First-principles data

HSE06 gives Gd2CuO4 (I4/mmm) (-2.4% uniaxial strain along [100], other dimensions held) a theoretical band gap Eg of 0.00 eV. In experiments on unstrained Gd2CuO4 (I4/mmm), the optical gap is 1.36 eV. HSE06+D3 gives Ge₂S₃H₂ (R-3) (P = 6 GPa) a cell volume per atom of 16.6 Å3/atom. PET-OMat-S (machine-learned potential) predicts that YMn₂SnSi (I4mm) (uniaxial [110] strain of +2%) has a cell volume per atom of 18.3 Å3/atom. r2SCAN gives In₂Te (Fmm2) (shear strain of +3.6% between the [100] and [010] directions) a ⟨dNN⟩ of 3.086 Å, a shortest center-to-vertex distance in the In coordination polyhedron of 3.086 Å and a largest In–ligand distance in the first coordination shell of 3.241 Å. LDA gives ordered Si₀.₅Ge₀.₅ (I-4m2) (in the SiSn lattice) a near-Fermi-level density of states (DOS, window half-width ≈ 0.2 eV) of 0.442 states/eV per atom and an average vF of 11.71 10⁵ m/s. PBEsol predicts that MgCdSTe (Amm2) has a cell volume per atom of 23.4 Å3/atom. PBEsol predicts that L10 FeNi (uniaxial [001] strain of -1.2%) has a lattice parameter a of 2.484 Å, a c lattice constant of 3.482 Å, a mass density of 8.850 g/cm³, a ⟨dNN⟩ of 2.473 Å, a shortest center-to-vertex distance in the Ni coordination polyhedron of 2.473 Å and a largest Ni–ligand distance in the first coordination shell of 2.484 Å. In the lab, unstrained FeNi (tetrataenite, P4/mmm) shows a = 2.533, c = 3.582 Å (X-ray diffraction) and a density of 8.28 g/cm³. SG4 gives Hf₅Au (C2/m) (remark: doubtful: it includes the strain energy of another functional's geometry) a formation energy per atom of -0.14 eV/atom. r²SCAN+SOC predicts that Fe₆O (P-31m) has a near-Fermi-level density of states (DOS, window half-width ≈ 0.2 eV) of 0.694 states/eV per atom, a maximum local spin moment of 2.928 μB and a maximum absolute local orbital moment of 0.064 μB. LDA gives ordered NbAl₀.₅Ga₀.₅ (P2/c) (remark: doubtful: it includes the strain energy of another functional's geometry) a formation energy per atom of -0.28 eV/atom. MACE-MPA-0 (machine-learned potential) predicts that Sc4IrCoPt2 (R-3m) has a formation energy per atom of -0.96 eV/atom. MACE-MPA-0 (machine-learned potential) predicts that CaMnZnF₆ (P312) has a Hill shear modulus of 31.06 GPa, an E_VRH of 81.75 GPa, an elastic constant C11 of 125.8 GPa, an elastic constant C12 of 65.04 GPa, an elastic constant C13 of 57.21 GPa and an elastic constant C33 of 79.91 GPa.